First-principles data

Calculations on holes in Sr2CaIn2As4 in C2/m with HSE06 + SOC yield a highest power factor normalised by the relaxation time at 300 K of 6.8 ×10¹⁰ W/(m K² s), a highest power factor normalised by the relaxation time at 600 K of 19 ×10¹⁰ W/(m K² s) and a highest power factor normalised by the relaxation time at 900 K of 35 ×10¹⁰ W/(m K² s).

Calculations on conduction electrons in rhombohedral SrAl2O(BO3)2 in R-3c with r²SCAN + SOC yield a highest power factor normalised by the relaxation time at 300 K of 3.1 ×10¹⁰ W/(m K² s), a highest power factor normalised by the relaxation time at 600 K of 7.9 ×10¹⁰ W/(m K² s) and a highest power factor normalised by the relaxation time at 900 K of 14 ×10¹⁰ W/(m K² s).

With r²SCAN + SOC, we obtain for conduction electrons in monoclinic Ba2P7Br in P21/m a maximum PF/τ at 300 K with a Seebeck coefficient of at least 100 μV/K in magnitude of 8.0 ×10¹⁰ W/(m K² s).

Calculations on conduction electrons in defect chalcopyrite cadmium gallium telluride with r²SCAN + SOC yield a maximum PF/τ at 300 K with a Seebeck coefficient of at least 100 μV/K in magnitude of 11 ×10¹⁰ W/(m K² s).

With HSE06 + SOC, we obtain for holes in the valence band of monoclinic Bi2OF4 in C2/c a highest power factor normalised by the relaxation time at 300 K of 11 ×10¹⁰ W/(m K² s), a highest power factor normalised by the relaxation time at 600 K of 16 ×10¹⁰ W/(m K² s) and a highest power factor normalised by the relaxation time at 900 K of 18 ×10¹⁰ W/(m K² s).

With r²SCAN + SOC, we obtain for holes in the valence band of monoclinic YInS3 in P21/m a highest power factor normalised by the relaxation time at 300 K of 8.2 ×10¹⁰ W/(m K² s), a highest power factor normalised by the relaxation time at 600 K of 15 ×10¹⁰ W/(m K² s) and a highest power factor normalised by the relaxation time at 900 K of 22 ×10¹⁰ W/(m K² s).

With r²SCAN + SOC, we obtain for holes in CuAu-I ordered InGaAs2 in P-4m2 (remark: The undoped crystal's own electrons and holes change the coefficient by 10 μV/K or more up to 10¹⁸ per cm³ at 600 K and up to 10¹⁹ at 900 K, and the second set's often at heavier doping and lower temperature too. Those values, of which some even have their sign reversed, hang on the gap, and on giving electrons and holes the same relaxation time. r2SCAN usually makes a gap too narrow. HSE06 gives these bands a gap of 0.59 eV) a maximum PF/τ at 300 K with a Seebeck coefficient of at least 100 μV/K in magnitude of 5.9 ×10¹⁰ W/(m K² s) and a maximum PF/τ at 600 K with a Seebeck coefficient of at least 100 μV/K in magnitude of 25 ×10¹⁰ W/(m K² s).

Calculations on conduction electrons in rhombohedral Sb2Se3 (antimony selenide) in R-3c with r²SCAN + SOC (remark: The undoped crystal's own electrons and holes change the coefficient by 10 μV/K or more up to 10¹⁹ per cm³ at 300 K, up to 10²⁰ at 600 K and up to 10²⁰ at 900 K, and the second set's often at heavier doping and lower temperature too. Those values hang on the gap, and on giving electrons and holes the same relaxation time. r2SCAN usually makes a gap too narrow. HSE06 gives these bands a gap of 0.30 eV) yield a highest power factor normalised by the relaxation time at 300 K of 27 ×10¹⁰ W/(m K² s), a highest power factor normalised by the relaxation time at 600 K of 64 ×10¹⁰ W/(m K² s) and a highest power factor normalised by the relaxation time at 900 K of 84 ×10¹⁰ W/(m K² s).

Calculations on holes in Sn(AsO4)F in Pnma with r²SCAN + SOC yield a highest power factor normalised by the relaxation time at 300 K of 11 ×10¹⁰ W/(m K² s), a highest power factor normalised by the relaxation time at 600 K of 15 ×10¹⁰ W/(m K² s) and a highest power factor normalised by the relaxation time at 900 K of 16 ×10¹⁰ W/(m K² s).

With r²SCAN + SOC, we obtain for holes in the valence band of orthorhombic Se (selenium) in C2221 a highest power factor normalised by the relaxation time at 300 K of 21 ×10¹⁰ W/(m K² s), a highest power factor normalised by the relaxation time at 600 K of 52 ×10¹⁰ W/(m K² s) and a highest power factor normalised by the relaxation time at 900 K of 71 ×10¹⁰ W/(m K² s).

Calculations on electrons in AuAsSe in Pca21 with r²SCAN + SOC (remark: The undoped crystal's own electrons and holes change the coefficient by 10 μV/K or more up to 10¹⁸ per cm³ at 600 K and up to 10¹⁹ at 900 K, and the second set's often at heavier doping and lower temperature too. Those values hang on the gap, and on giving electrons and holes the same relaxation time. r2SCAN usually makes a gap too narrow. HSE06 gives these bands a gap of 0.71 eV) yield a maximum PF/τ at 600 K with a Seebeck coefficient of at least 100 μV/K in magnitude of 14 ×10¹⁰ W/(m K² s) and a maximum PF/τ at 900 K with a Seebeck coefficient of at least 100 μV/K in magnitude of 29 ×10¹⁰ W/(m K² s).

With r²SCAN + SOC, we obtain for holes in the valence band of orthorhombic LaIrO3 in Pnma (remark: The undoped crystal's own electrons and holes change the coefficient by 10 μV/K or more up to 10¹⁹ per cm³ at 900 K, and the second set's often at heavier doping and lower temperature too. Those values hang on the gap, and on giving electrons and holes the same relaxation time. r2SCAN usually makes a gap too narrow. HSE06 gives these bands a gap of 2.16 eV) a highest power factor normalised by the relaxation time at 300 K of 6.9 ×10¹⁰ W/(m K² s), a highest power factor normalised by the relaxation time at 600 K of 19 ×10¹⁰ W/(m K² s) and a highest power factor normalised by the relaxation time at 900 K of 25 ×10¹⁰ W/(m K² s).

Calculations on holes in the valence band of monoclinic Mg3Al14O24 in Cm with HSE06 + SOC (remark: The holes are so heavy that they may hop rather than move in bands, which the calculation assumes) yield a highest power factor normalised by the relaxation time at 300 K of 3.9 ×10¹⁰ W/(m K² s), a highest power factor normalised by the relaxation time at 600 K of 3.4 ×10¹⁰ W/(m K² s) and a highest power factor normalised by the relaxation time at 900 K of 3.0 ×10¹⁰ W/(m K² s).

With HSE06 + SOC, we obtain for conduction electrons in orthorhombic BaLaCuTe2Se in Cmcm a highest power factor normalised by the relaxation time at 300 K of 3.1 ×10¹⁰ W/(m K² s), a highest power factor normalised by the relaxation time at 600 K of 8.6 ×10¹⁰ W/(m K² s) and a highest power factor normalised by the relaxation time at 900 K of 15 ×10¹⁰ W/(m K² s).

Calculations on holes in the valence band of rhombohedral ordered Hg0.5Zn0.5Se0.5S0.5 in R3m with r²SCAN + SOC (remark: The undoped crystal's own electrons and holes change the coefficient by 10 μV/K or more up to 10¹⁸ per cm³ at 600 K and up to 10¹⁹ at 900 K, and the second set's often at heavier doping and lower temperature too. Those values hang on the gap, and on giving electrons and holes the same relaxation time. r2SCAN usually makes a gap too narrow. HSE06 gives these bands a gap of 1.18 eV) yield a maximum PF/τ at 300 K with a Seebeck coefficient of at least 100 μV/K in magnitude of 9.9 ×10¹⁰ W/(m K² s).

Calculations on holes in the valence band of cubic Ag3AsS4 (silver thioarsenate) in P-43n with HSE06 + SOC yield a highest power factor normalised by the relaxation time at 300 K of 26 ×10¹⁰ W/(m K² s), a highest power factor normalised by the relaxation time at 600 K of 50 ×10¹⁰ W/(m K² s) and a highest power factor normalised by the relaxation time at 900 K of 61 ×10¹⁰ W/(m K² s).